formula & space group & case & theory & remark & result \\
\hline
decomposition of surface-bound HCN to surface-bound CH and nitrogen adatom on Cu(111) & - & - & RPBE//rev-vdW-DF2 & the reactant is unbound in this method, so this means little & transition-state energy relative to the adsorbed reactant 2.62 eV \\
Mg adatom on free-standing graphene with a divacancy & - & initial adsorption site, periodic layer of 70 atoms per supercell & r2SCAN+rVV10 & - & work function on the adatom side of the sheet 3.86 eV \\
Rh substituting for Pd in amorphous Pd$_{80}$Si$_{20}$ & - & site average & r2SCAN & not checked against measurements; a learned potential made the glass; some hops end in hardly any well; other atoms move most in some hops; some hops don't start from their lowest state; sites were chosen for an easy hop of the host's atom & hopping barrier to a neighbouring vacant Pd site 0.26 eV \\
Ge–Sn bond cleavage in GeH$_{2}$(OH)-SnH$_{3}$ (a cluster model of GeSn) by OH⁻ in aqueous solution & - & 3 additional explicit water molecules, 1 M etchant, direct pathway without adduct formation & PBE0-D3(BJ)/SMD//B3LYP-D4 & this method missed its lab check & Gibbs free energy barrier at 25 °C (largest rise from the reactants or any preceding minimum) 76.8 kJ mol⁻¹; log10(k$_{Eyring}$/s⁻¹) per bond at 25 °C with 1 mol/L etchant -0.7 \\
dissociative ionization of gas-phase CH$_{2}$FBr by electron impact to give CH$_{2}$Br⁺ + F + 2e⁻ & - & - & CCSD(T)//ωB97X-D3(BJ) & - & thermochemical threshold at 0 K 13.20 eV \\
amorphous In-Ga-Zn oxide (In:Ga:Zn = 1:1:2) & - & In atom (neighbours O at 2.16, 2.19, 2.21, 2.21, 2.25 and 2.31 Å; nearest metal Zn at 3.04 Å; 4.95 Å from the defect) at an O vacancy holding one H (charge 0; as H on metal; the missing O was bonded to 1 In and 3 Zn; nearest metals Zn at 1.7 Å, In at 1.9 Å, Zn at 2.1 Å, Zn at 2.6 Å and Zn at 3.5 Å) & r2SCAN & not checked against measurements; a learned potential made the glass; it may ionize in a larger cell; this method's Ga and In couplings were 30 to 70% too small in two measured radicals; the isotropic part lacks core polarization; this form is never the stable one in HSE06 & a$_{iso}$(¹¹⁵In) 176 MHz; smallest-magnitude principal value of the ¹¹⁵In hyperfine tensor 174 MHz; ¹¹⁵In hyperfine interaction along the principal axis of second-strongest coupling 174 MHz; largest-magnitude principal value of the ¹¹⁵In hyperfine tensor 182 MHz \\
*CH$_{3}$ decomposition to *CH$_{2}$ + *H over Mo(110) already covered by 5.3 CH$_{3}$/nm² & - & 1.12 nm² surface supercell & RPBE//rev-vdW-DF2 & the layer rearranges into a higher form than its reference, and a lower one may exist & reverse E$_{a}$ relative to isolated adsorbed products 0.99 eV \\
unsupported (110) nanosheet comprising 8 cationic layers of orthorhombic Pca21-HfO$_{2}$ & - & polar c axis, coverage of 4 H$_{2}$O per 36 Å² on each face & one-shot HSE06 on r2SCAN+rVV10 orbitals and geometries & not checked against measurements; some molecules are loosely bound and turn easily; sensitive to the arrangement of H; the k-mesh can miss a band edge & ionization energy averaged over both surfaces 7.55 eV; electron affinity E$_{vac}$ − E$_{C}$ (avg. of both sides) 1.22 eV; computed VBM–CBM gap (counting any surface states) 6.3 eV \\
TiN(100) (bare) versus OH-terminated a-SiO$_{2}$ at 4.1 per nm² & - & initial uptake of MoCl5 after the inhibitor acetylacetone (enol) (100 Pa; a full layer wherever it stays), 10 Pa precursor partial pressure & transition-state theory on r2SCAN+rVV10 (no better than guessing on published processes) & this method missed its lab check on sticking probabilities; first steps on ideal surfaces, not a film's selectivity; one patch of a glass that a learned potential made; the slab has a lower form; this approach missed its lab check on selectivity; uptake on SiO2 may be too low; uptake on TiN(100) may be too high & log10 of the uptake rate on TiN(100) over that on SiO$_{2}$ at 250 °C 1.0; log10 of the uptake rate on TiN(100) over that on SiO$_{2}$ at 400 °C 1.8 \\
β-Si3N4(0001) with 6.0 OH and 6.0 NH per nm² & - & etch step (*N)2SiF2 + H2O(g) → (*N)SiF2(OH) + *NH (H2O breaking the Si-N back bond; once the site has reacted with 1 HF; the site also has a dative bond to *NH2), 1.50 nm² cell & RPBE//r2SCAN+rVV10 & r2SCAN+rVV10 missed its lab check on barriers; the surface is metastable, as it has a lower form & E(TS) − E(adsorbed reactants) 1.36 eV; barrier height relative to the separated reactants 0.91 eV; activation barrier in the backward direction from an intermediate 0.28 eV \\
vacant O site in low-density amorphous InGaZnO$_{4}$ (mass density 5.53 g/cm³) & - & - & DD-PBE0 & a learned potential made the glass; not checked against measurements & SD across samples of the long-range migration barrier (from the deepest site), charge +2 0.18 eV \\
pre-reactive complex for the oxidative addition reaction MoBr$_{4}$ + NH$_{3}$ → MoH(NH$_{2}$)Br$_{4}$ in the gas phase & - & 2S+1 = 3 & PBE0-D3(BJ)//ωB97X-D3(BJ) & not checked against measurements & enthalpy minus the summed enthalpies of the isolated reactants, all at 298 K -102.0 kJ mol⁻¹ \\
gas-phase dissociative electron attachment e⁻ + MoMe2 → MoMe + CH3⁻ & - & - & r2SCAN-D4//ωB97X-D3(BJ) & not checked against measurements & thermochemical threshold at 0 K 2.33 eV \\
dissociative ionization of gas-phase C$_{3}$H$_{6}$ by electron impact to give CH$_{3}$CCH$_{2}$⁺ + H + 2e⁻ & - & parent molecule: propene & PBE0-D3(BJ)//ωB97X-D3(BJ) & - & thermochemical threshold at 0 K 11.90 eV \\
bare alpha-Al$_{2}$O$_{3}$ (0001) & - & C atom (bonded to 3 H and C; one of 4 alike) of intact adsorbed Si(OEt)4, 0.73 nm⁻² coverage & PBEsol ΔSCF on r2SCAN+rVV10 geometries & not checked against measurements & core-level C 1s binding-energy shift (relative to C bonded to 3 H and C in gaseous Si(OEt)4) 0.64 eV \\
slab model of the monoclinic Hf$_{0.5}$Zr$_{0.5}$O$_{2}$ (001) surface (P21/c, free-standing, 6 cation layers) & - & Hf and Zr on alternate atomic planes, top and bottom surfaces each with 1 × (2 F in place of one O) per 27 Å² cell & HSE06 on r2SCAN+rVV10 geometries & not checked against measurements; the k-mesh can miss a band edge & electron affinity (EA) from the bulk conduction band minimum, higher-vacuum-level face 3.05 eV; depth of the bulk conduction band minimum below vacuum on the lower-vacuum-level side 2.98 eV \\
surface of dried amorphous SiO$_{2}$, with exposed Si atoms under strain and 1.4 free OH per square nanometre & - & C atom (bonded to 2 H and 2 C; one of 2 alike) of intact adsorbed trimethyl(pyrrolidino)silane, 0.69 nm⁻² coverage & HSE06 ΔSCF on r2SCAN+rVV10 geometries & not checked against measurements; one small patch, and a learned potential made the glass; the surface is metastable, as it has a lower form & core-level C 1s binding-energy shift (relative to C bonded to 2 H and 2 C in gaseous SiMe3(NC4H8)) 0.34 eV \\
Ru & P6$_{3}$/mmc & freestanding 0.21 nm thick membrane with (0001) surface orientation, made, number of atomic layers N = 1 & r2SCAN & magnetic here, unlike the bulk, perhaps spuriously & Fermi-level DOS per atom 1.09 states/(eV atom) \\
amorphous Ga-Zn oxide (Ga:Zn = 2:1) & - & O atom (bonded to 4 Ga; 3.64 Å from the defect) at interstitial H (charge -1; as a hydroxyl; nearest metals Ga at 2.4 Å, Ga at 2.4 Å, Ga at 2.5 Å, Ga at 2.5 Å and Ga at 2.6 Å) & HSE06 on r2SCAN geometries & such values missed their lab check; a learned potential made the glass; metals trap two of the electrons, and in HSE06 such forms are almost never as stable as charge +1 & electric quadrupole coupling constant C_Q of the O-17 nucleus 4.36 MHz \\
decomposition of adsorbed SiBr$_{2}$Cl$_{2}$ to adsorbed SiBrCl$_{2}$ and adsorbed Br on silicon-terminated TiSi(210) (indexed with b < c < a) & - & - & r2SCAN+rVV10//rev-vdW-DF2 & not checked against measurements & reaction energy relative to isolated adsorbed species, without coadsorbate interactions -1.74 eV \\
m-phase Hf$_{0.5}$Zr$_{0.5}$O$_{2}$ (P21/c) containing lutetium at 12.5% and tantalum at 12.5% of all cations & - & 0 GPa, Hf$_{12}$Zr$_{12}$Lu$_{4}$Ta$_{4}$O$_{64}$ quasirandom supercell, single configuration & r2SCAN+rVV10 & not checked against measurements & ΔE vs. Pca2_1 -28.7 meV per formula unit \\
wurtzite AlN & P63mc & B on N's site, charge +4, B relaxed off the site, like an interstitial beside a vacancy & HSE06 & - & on-site spring constant k$_{min}$ of boron in the most compliant direction 10.8 eV/Å²; intermediate principal value of the onsite force-constant tensor Φ$_{ii}$ of the boron atom 24.4 eV/Å²; on-site IFC of B (stiffest axis) 33.1 eV/Å² \\
wurtzite GaN & P6$_{3}$mc & Nb-on-Ga substitution, charge +2, atom: Ga with 4 N at 1.92 to 2.03 Å, 3.3 Å from the defect & PBEsol ΔSCF on r2SCAN geometries & such values missed their lab check, which had only other elements & Ga 2p core-electron binding energy shift (ΔCEBE) relative to the pristine lattice 0.91 eV \\
Nb replacing Hf in the TiN(001)/m-HfO$_{2}$(010)/TiN(001) stack with 3.7 additional O per square nanometre & - & 2.9 Å from the electrode surface plane at interface 1, coordinated by 6 O, 9.4×10¹³ cm⁻² & r2SCAN & one site in one model & number of electrons transferred from the defect to the electrode (Bader) 0.41; shortest bond length of the Nb atom, to O 1.8 angstrom; Bader partial charge of Nb 2.84 e \\